{"compound": "MgAg₂TiSe₄ (1 0 0)", "space_group": "I4̄", "system": "8.9 Å film", "method": "MACE-MPA-0 (machine-learned potential)", "surface energy γ [J/m^2]": 0.26}
{"compound": "Mg3Bi2", "space_group": "R-3c", "system": "(0001) surface, 8.6 Å film", "method": "DFT-r2SCAN", "surface energy γ [J/m^2]": 0.54}
{"compound": "Hf₅VRu₄ (1 1 0)", "space_group": "P4/mmm", "system": "6.8 Å film", "method": "DFT-r2SCAN", "remark": "doubtful", "surface energy γ [J/m^2]": 2.30}
{"compound": "Sc2Cu2Zn3", "space_group": "C2/m", "system": "(100) surface, 8.3 Å film", "method": "DFT-HSE06", "remark": "doubtful: it includes the strain energy of another functional's geometry", "surface energy γ [J/m^2]": 1.39}
{"compound": "Au₃Zn (112̄0)", "space_group": "P6̄m2", "system": "4.4 Å film", "method": "SevenNet-0 (machine-learned potential)", "surface energy γ [J/m^2]": 0.80}
{"compound": "TiAgIn (1 0 0)", "space_group": "C2/m", "system": "14.3 Å film", "method": "DFT-r2SCAN", "surface energy γ [J/m^2]": 1.23}
{"compound": "TiNiSi-type MnNiGe (0 1 0)", "system": "3.6 Å film", "method": "PET-OMat-S (machine-learned potential)", "surface energy γ [J/m^2]": 1.53}
{"compound": "Rh₂CuAl₈ (0 1 0)", "space_group": "C2/m", "system": "20.4 Å film", "method": "r²SCAN+SOC", "surface energy γ [J/m^2]": 1.13}
{"compound": "CsO₃Cl (112̄0)", "space_group": "R3m", "system": "9.5 Å film", "method": "SevenNet-0 (machine-learned potential)", "surface energy γ [J/m^2]": 0.09}
{"compound": "SnSi₄C₂Ge₃ (1 0 0)", "space_group": "Imm2", "system": "3.5 Å film", "method": "PET-MAD-S 1.6 (machine-learned potential)", "surface energy γ [J/m^2]": 0.85}
{"compound": "VPd₅Cu₄ (1 1 0)", "space_group": "P4/mmm", "system": "8.5 Å film", "method": "DFT (LDA)", "remark": "doubtful: it includes the strain energy of another functional's geometry", "surface energy γ [J/m^2]": 2.10}
{"compound": "SbP₅ (0 0 1)", "space_group": "P2₁/m", "system": "10.8 Å film", "method": "DFT-PBEsol", "surface energy γ [J/m^2]": 0.47}
{"compound": "Zr₃Ti₂N₅ (0 1 0)", "space_group": "Immm", "system": "6.7 Å film", "method": "DFT-PBEsol", "surface energy γ [J/m^2]": 1.49}
{"compound": "Ag2SiTe3", "space_group": "Imm2", "system": "(010) surface, 6.5 Å film", "method": "DFT-PBEsol", "surface energy γ [J/m^2]": 0.24}
{"compound": "Sc₄Ir₂Si (112̄0)", "space_group": "R3̄m", "system": "11.3 Å film", "method": "DFT-r2SCAN", "surface energy γ [J/m^2]": 1.45}
{"compound": "ZrMn₆Ge₆ (101̄1)", "space_group": "P6/mmm", "system": "3.8 Å film", "method": "PET-OMat-S (machine-learned potential)", "surface energy γ [J/m^2]": 1.46}